Simulation summary

r²SCAN ΔSCF on r²SCAN+rVV10 geometries run on bare Mo(110) surface, F atom (bonded to C; F-C 1.34 Å; one of 3 alike) of intact adsorbed hexafluoroacetylacetone (enol), 0.89 nm⁻² coverage (remark: not checked against measurements) finished: core-level F 1s binding-energy shift (relative to F bonded to C in gaseous Hhfac, F-C 1.35 Å, after adding the adsorbate-free surface's work function) = -2.09 eV, initial-state part of the F 1s shift (relative to F bonded to C in gaseous Hhfac, F-C 1.35 Å, after adding the adsorbate-free surface's work function) = -0.22 eV, final-state (screening) part of the F 1s shift (relative to F bonded to C in gaseous Hhfac, F-C 1.35 Å, after adding the adsorbate-free surface's work function) = -1.87 eV
DD-r²SCAN run on rhombohedral lanthanum aluminate (space group R3̄c), N_O defect, N↑ − N↓ equivalent to 1 μB at q = +2 and 2 μB at q = +1, higher-lying local minimum at q = +1 (remark: one charge is never the lowest (negative U); such values missed their lab check) finished: vertical electron photoionization energy of the defect in charge state +1 = 2.69 eV, vertical photoluminescence energy for hole capture at charge +1 = 3.56 eV
PBEsol on HSE06 geometries run on ferroelectric orthorhombic hafnium oxide, Mg_Hf–C_O, charge +1, spin 1/2, on the O site with 3 Hf at a mean 2.10 Å, about C1 symmetry, nucleus: Hf with 6 O at 2.10 to 2.26 Å and 1 C at 2.26 Å, 2.26 Å from the atom with the most spin (remark: the electron may be partly the host's own; the isotropic part lacks core polarization) finished: A_iso(¹⁷⁷Hf) = -5.11 MHz, ¹⁷⁷Hf dipolar HFC A_dip (A∥ = A_iso + 2A_dip) = 4.81 MHz
r2SCAN run on amorphous oxide of In and Ga in the atomic ratio 2:1, In atom (neighbours O at 2.06, 2.10, 2.16 and 2.16 Å; nearest metal In at 3.18 Å; 2.01 Å from the defect) at an O vacancy (charge +1; the missing O was bonded to 2 In and 1 Ga; nearest metals In at 2.0 Å, Ga at 2.0 Å, In at 2.0 Å, In at 3.5 Å and In at 3.9 Å) (remark: a learned potential made the glass; the structure isn't a minimum in HSE06; it may ionize in a larger cell; this form is never the stable one in HSE06) finished: integrated s spin density within the atom's PAW sphere = 0.053 electrons, p spin population ρ_p inside the atom's PAW sphere = 0.033 electrons, d-orbital spin population in the atom's PAW sphere = 0.007 electrons
r²SCAN with semicore states run on amorphous In-Zn oxide (In:Zn = 2:1), Zn atom (bonded to 4 O at 1.93 to 2.02 Å), defect-free, quenched sample 8 (remark: such values missed their lab check; a learned potential made the glass) finished: ⁶⁷Zn quadrupolar coupling constant C_Q = 15.2 MHz
DD-r²SCAN run on α-alumina, Feᵢ defect, spin-polarized, total moment 1 μB at charge state +3 and 0 μB at charge state +2 (remark: a lower electronic state was found; the spin is unsure; such values missed their lab check) finished: E_em for electron capture at q = +3 (vertical, if radiative) = 5.99 eV, vertical electron photoionization energy of the defect in charge state +2 = 8.44 eV, vertical photoluminescence energy for hole capture at charge +2 = 1.71 eV, vertical optical ionization energy, hole to the valence band, initial charge state +3 = 4.16 eV
PBEsol run on OH/4H-SiC(0001) (1 ML, Si on-top sites), band of the O-H stretch of hydrogen-bonded OH bonded to Si (9 modes per cell) at the reacting site before the step O-H* + MoO2Cl2 → O-MoO2Cl* + HCl, supercell cross-section 1.0 nm² (remark: not checked against measurements; an idealized termination) finished: per-cell infrared absorption intensity for light polarized normal to the surface = 83 km/mol
LDA run on Ga-doped rutile TiO₂ with 2 Ga replacing Ti and 1 O vacancy per 8 formula units, lowest-energy configuration found, (101) film coherently strained to MoO₂, space group P1 (remark: not checked against measurements; for one orientation of the dopants; the film keeps a shear from its dopants' order) finished: in-plane strain imposed via the basal lattice parameter (positive = tensile) = 5.82 %, in-plane misfit strain from the c lattice constant (tensile positive) = -6.38 %